First-principles data

Formula	Space group	Functional	Result
LaMgNi2Ge2	P-3m1	r²SCAN	number of 4s electrons per germanium atom in filled states 1.5; occupied Ge 4s band center relative to the Fermi level -8.94 eV; number of 4p electrons per germanium atom in filled states 3.3; occupied Ge 4p band center relative to the Fermi level -3.08 eV
Fe2LiO10P3	No. 11	r²SCAN+U	nearest-neighbour P–O distance 1.50 Å; nearest-neighbour Li–O distance 2.00 Å; nearest-neighbour Fe–O distance 2.09 Å
RbSb(PO4)2	P-3	r²SCAN	volume 14.8 Å3/atom
AlMnO8W2	No. 7	r²SCAN+U	effective mass of electrons 5.30 m_0
MoPdTi3	No. 63	r²SCAN	Ti 3d contribution to N(E_F) in states per eV per Ti atom 0.76; Mo 4d contribution to N(E_F) in states per eV per Mo atom 0.40; Pd 4d contribution to N(E_F) in states per eV per Pd atom 0.14
Al5Pd6Ti	No. 71	r²SCAN	spectral width of the indefinite-permittivity range 0.00 eV; mean imaginary part of the interband dielectric function from 800 to 2500 nm 44
ErMgSn	No. 139	r²SCAN	mean imaginary part of the interband dielectric function from 800 to 2500 nm 23
Cd4Be3Si3O12Se	P-43n	r²SCAN	elastic constant C11 171 GPa; elastic constant C12 98.2 GPa; elastic constant C44 49.9 GPa
BiInMn2O6	No. 146	r²SCAN+U	slope of E_g versus pressure -21.5 meV/GPa; theoretical volume deformation potential of the band gap a_V 2.96 eV; theoretical hydrostatic deformation potential of the lowest direct gap (dE/d ln V) 3.60 eV; d ln μ/d ln V of the magnetic moment μ 0.17; incompressibility K 137 GPa
full-Heusler GeRu2Ti	-	GW (G₀W₀@HSE06)	theoretical smallest direct band-gap energy E_g,dir 0.77 eV; spectral weight of the quasiparticle peak at the VBM 0.78; QP weight at the CBM 0.75
MnHf4(PO4)6	R-3	r²SCAN+U	conduction-band effective mass parallel to the ab plane 28 m_0; electron effective mass m_e* along the c direction 9.8 m_0
Fr2K(CO3)2	C2/m	r²SCAN	volume 18.8 Å3/atom
Hf3In4	No. 127	r²SCAN	L* (CIELAB colour) 81; a* value -4; colour coordinate b* 1; C* 4
CaGaY	No. 63	r²SCAN	closest Ga–Ga contact distance 2.60 Å; nearest-neighbour Y–Ga distance 3.04 Å; nearest-neighbour Ca–Ga distance 3.13 Å
Ca5N5Np	No. 12	r²SCAN	number of electrons outside the atoms per formula unit 0.46
As3BiY4	No. 194	r²SCAN+rVV10	L* (CIELAB colour) 67; a* value -1; colour coordinate b* 2; C* 2
Cs2PbMnBr6	P-3m1	HSE	theoretical smallest direct band-gap energy E_g,dir 4.43 eV; theoretical band gap in the presence of spin-orbit coupling 3.61 eV
Ta2RhAu	Pmmm	r²SCAN	imaginary part of the dielectric constant due to interband transitions at 0.5 eV 45; imaginary part of the dielectric constant due to interband transitions at 0.75 eV 32; imaginary part of the dielectric constant due to interband transitions at 1 eV 28; imaginary part of the dielectric constant due to interband transitions at 1.25 eV 32; imaginary part of the dielectric constant due to interband transitions at 1.5 eV 33; imaginary part of the dielectric constant due to interband transitions at 2 eV 24
Cl11Hg5K	No. 12	r²SCAN+rVV10	volume 26.7 Å3/atom
LaInGe	Cmcm	r²SCAN	La 5d contribution to N(E_F) in states per eV per La atom 0.25; La 4f contribution to N(E_F) in states per eV per La atom 0.086; In 5s contribution to N(E_F) in states per eV per In atom 0.048; In 5p contribution to N(E_F) in states per eV per In atom 0.15; Ge 4s contribution to N(E_F) in states per eV per Ge atom 0.004; Ge 4p contribution to N(E_F) in states per eV per Ge atom 0.32
CuNi12Pt3	No. 123	r²SCAN	free-carrier plasma frequency 5.12 eV; rms Fermi velocity ⟨v_F²⟩^(1/2) 3.21 ×10⁵ m/s; bulk resistivity × electron mean free path 8.60 ×10⁻¹⁶ Ω m²; plasma frequency along the direction where it is lowest 4.73 eV; ω_p,max 5.30 eV; product of bulk resistivity and mean free path (ρ_0λ) along the optimal axis 7.61 ×10⁻¹⁶ Ω m²
iron(II) selenate (FeSeO4)	No. 62	r²SCAN+U	principal EFG component V_zz at the Fe site 15.5 ×10²¹ V/m²; iron electric field gradient (EFG) asymmetry parameter 0.55; principal EFG component V_zz at the Se site -1.53 ×10²¹ V/m²; selenium electric field gradient (EFG) asymmetry parameter 0.15
Fe4Ir15Pd	No. 123	r²SCAN	Fe 3d contribution to N(E_F) in states per eV per Fe atom 0.49; Ir 5d contribution to N(E_F) in states per eV per Ir atom 0.95; Pd 4d contribution to N(E_F) in states per eV per Pd atom 0.83
Ba3In2O5Se	P4/mmm	r²SCAN	shear elastic modulus 38.0 GPa; E-modulus 98.5 GPa; Poisson's ratio (μ) 0.30; density 6.37 g cm⁻³; incompressibility K 75.7 GPa; universal anisotropy factor A_U 0.67